Simulation summary

Q: What does HSEsol give for monoclinic CdAlSiAs3 (space group P21)?
A: The calculated fundamental gap including spin–orbit effects is 1.83 eV and the energy above the convex hull of competing phases is 10 meV atom⁻¹.

Q: What does DFT-r2SCAN give for the tetragonal Al2CN (101) surface (space group P-4m2)?
A: The specific surface energy is 0.8 J m⁻².